DFT results

W on In's site next to a vacancy of In in bixbyite In2O3 [Ia-3] (charge +1, spin 1/2, on the In site with 6 O at a mean 2.18 Å and the In site with 6 O at a mean 2.19 Å, about C1 symmetry, nucleus: In with 6 O at 2.10 to 2.27 Å, 2.22 Å from the atom with the most spin) was studied in DD-PBE0 on HSE06 geometries (remark: this charge is never the stable one), where its site spin magnetisation (Voronoi-cell integration) equals -0.006 electrons.
the reaction Al(CH3CH(CH2)CH3)3Cl* + ZrCl3* → Al(CH3CH(CH2)CH3)2Cl* + Zr(CH3CH(CH2)CH3)Cl3* on Al-terminated D023-ZrAl3(110) was studied in harmonic transition-state theory on RPBE//rev-vdW-DF2, where its log10 of the forward rate coefficient in s⁻¹ per surface site at 200 °C, for unit coverages of the reactants equals 3.9, its log10 of the forward rate coefficient in s⁻¹ per surface site at 300 °C, for unit coverages of the reactants equals 5.3, its log10 of the forward rate coefficient in s⁻¹ per surface site at 400 °C, for unit coverages of the reactants equals 6.3 and its log10 of the reverse rate coefficient in s⁻¹ per surface site at 300 °C, for unit coverages of the reacting species equals 2.6.
Within PBEsol on r²SCAN geometries, La interstitial in a-GeO2 (mean over the most stable site of each cell) (remark: not checked against measurements; a learned potential made the glass; charge or spin leaves the guest in some cells) is found to have a (+1/0) level relative to the valence band maximum of 3.34 eV.
Ir_Zn in B4 zinc monoxide (spin magnetic moments of 2 and 3 μB in charge states +1 and 0, respectively) was studied in HSE06 + one-dimensional multiphonon theory (remark: a lower electronic state was found; one vibration describes it poorly; from an extrapolated curve; other routes probably dominate; such values missed their lab check badly, and real capture can be far faster), where its hole capture cross section by direct multiphonon emission at 300 K for the defect in charge state 0 equals 3.2e-22 cm², its hole capture cross section by direct multiphonon emission at 150 K for the defect in charge state 0 equals 1.3e-22 cm², its hole capture cross section by direct multiphonon emission at 450 K for the defect in charge state 0 equals 9.9e-22 cm², its direct multiphonon hole capture coefficient at 300 K for the defect in charge state 0 equals 2.8e-15 cm³/s and its activation energy of the hole capture cross section near 300 K for charge state 0 equals 0.06 eV.
A Zn atom (bonded to 4 O; 2.59 Å from the defect) at interstitial H (charge -1; as a hydroxyl; nearest metals Ga at 2.5 Å, Ga at 2.6 Å, Zn at 2.6 Å, Zn at 2.9 Å and Zn at 3.4 Å) in a-GaZnO (Ga:Zn = 1:1) was studied in r²SCAN (remark: not checked against measurements; a learned potential made the glass; metals trap two of the electrons; includes a lasting rearrangement of the glass; without the cell's charged background, about 0.2 eV higher per unit of positive charge; with the core hole its sign may differ), where its initial-state Zn 1s core-level binding energy shift relative to the Zn average in the defect-free film equals 0.27 eV and its initial-state Zn 1s core-level binding energy shift relative to the same atom in the defect-free structure equals 0.28 eV.
W_Hf-H_i in monoclinic hafnium(IV) oxide (μ_tot(q = -1) = 2 μB, μ_tot(q = -2) = 1 μB, q = -2 in a metastable atomic configuration) was studied in HISS (remark: the host also self-traps holes; such values missed their lab check), where its emission linewidth at 0 K for hole capture by the -2 charge state equals 0.53 eV.
Within LAK on r²SCAN geometries, an O atom (bonded to 2 Ga and 1 Zn; 3.59 Å from the defect) at interstitial H (charge +1; as a hydroxyl; nearest metals Ga at 2.5 Å, Ga at 2.6 Å, Ga at 2.6 Å, Ga at 2.7 Å and Ga at 3.3 Å) in a-GaZnO (Ga:Zn = 5:1) (remark: such values missed their lab check; a learned potential made the glass; includes a lasting rearrangement of the glass) is found to have a C_Q (e²qQ/h) of ¹⁷O of 5.16 MHz.
The reaction B-N-H* + BCl3 → B-N-BCl2* + HCl (next cycle's ligand exchange; following N-H* + BCl3 → N-BCl2* + HCl and then N-BCl2* + NH3 → N-BCl(NH2)* + HCl and then N-BCl(NH2)* + NH3 → N-B(NH2)2* + HCl; the grafted B is bonded to one NH of the surface) on β-Si3N4(0001) (NH2: 6.0/nm², NH: 6.0/nm²) (lateral cell size 1.50 nm²) was studied in RPBE//r²SCAN+rVV10 (remark: not checked against measurements), where its reactant adsorption energy (negative if bound) equals -0.70 eV, its energy of reaction ΔE_r (reactants and products both separated) equals -0.37 eV, its reaction energy ΔE from non-interacting reactants to adsorbed products, desorption not included equals -0.62 eV and its desorption energy of the gas-phase product equals 0.25 eV.
near-interface V_Si in a SiO2/Si0.75Ge0.25(001) stack (Si0.75Ge0.25 strained to Si) (3.5 angstroms inside the Si0.75Ge0.25 from interface 1, at a site with 1 Ge and 3 Si bonds) was studied in HSE (remark: one site in one model), where its net spin moment of the cell at charge +1 equals 1 μB, its shortest Si-Si distance across the vacancy in charge state +1 equals 2.80 Å and its largest atomic Hirshfeld spin population, on Ge, charge state +1 equals 0.42 μB.
Within r²SCAN+rVV10, a Hf atom (bonded to 3 N and 5 C) of intact adsorbed HfCp(NMe2)3 on pristine Cu(100) (adsorbed at a surface density of 0.99 × 10¹⁴ per cm²) is found to have a smallest bond length d(Hf–N) of 2.09 Å, a longest Hf–N bond length of 2.16 Å, a smallest bond length d(Hf–C) of 2.57 Å, a longest Hf–C bond length of 2.59 Å and a vertical offset Δz from the highest non-H atom of the pre-adsorption surface of 2.9 Å.
An O atom (bonded to 2 In and 1 Ga; 3.65 Å from the defect) at interstitial H (charge +1; as a hydroxyl; nearest metals In at 2.7 Å, In at 2.7 Å, In at 2.7 Å, In at 3.2 Å and In at 3.2 Å) in amorphous InGaZnO_x (In/Ga/Zn molar ratio 10/1/1) was studied in HSE06 on r²SCAN geometries (remark: such values missed their lab check; a learned potential made the glass; the structure isn't a minimum in HSE06), where its C_Q (e²qQ/h) of ¹⁷O equals 4.20 MHz.
Within GGA-PBEsol, the band of the Si-H stretch of SiH bonded to two Ge and Si (one mode per cell) at the reacting site after the step SiH4(g) → SiH3* + H* (at the two atoms of one dimer (bare Si and bare Si)) on clean Si0.5Ge0.5(001)-2×1 (2.5 nm² cell) (remark: not checked against measurements; the product may have lower forms) is found to have an infrared intensity per cell for polarization perpendicular to the surface of 9.7 km/mol.
Within r²SCAN, Ga_Al-V_N in wurtzite aluminium nitride (μ_tot(q = -1) = 0 μB, μ_tot(q = -2) = 1 μB, q = -1 in a metastable atomic configuration) (remark: a lower electronic state was found; such values missed their lab check) is found to have a structural relaxation energy of the q = -1 state from the atomic positions of the q = -2 state of 0.78 eV, an electron–phonon coupling strength (Huang–Rhys factor) in charge state -1, from the geometry of charge state -2 of 21, a ħω_eff, charge state q = -1, along the -1/-2 configuration coordinate of 30 meV, a structural relaxation energy of the q = -2 state from the atomic positions of the q = -1 state of 0.90 eV, an electron–phonon coupling strength (Huang–Rhys factor) in charge state -2, from the geometry of charge state -1 of 22 and a ħω_eff, charge state q = -2, along the -1/-2 configuration coordinate of 35 meV.
Within rev-vdW-DF2, CH3CCHC(CH3)O* → CH3C(O)CHCCH2* + H* on η2-CuAl(001) (Al/Cu-terminated, axis convention b < c < a) (remark: not checked against measurements) is found to have a reaction energy with each species adsorbed separately of 0.12 eV.
the gas-phase reaction between Cu(acac)2 and SiH2I2 that forms Cu(acac)I and SiH2IOC(CH3)(CHC(CH3)(O)) (acac: acetylacetonate) was studied in ωB97X-D3(BJ), where its transition-state entropy at 298 K and 1 bar (relative to the separated reactants, doublet path) equals -191.3 J/(mol K) and its zero-point contribution to the transition-state enthalpy (relative to the separated reactants, doublet path) equals 3.7 kJ/mol.
the Rh_Co defect 4.3 Å beneath the Co/Si-terminated (100) surface of CoSi was studied in rev-vdW-DF2 (remark: this method missed its lab check on pure metals; the clean slab may be magnetic), where its ΔE for host + Rh(s) → host with Rh replacing one Co + Co(s, ferromagnetic) equals -0.04 eV.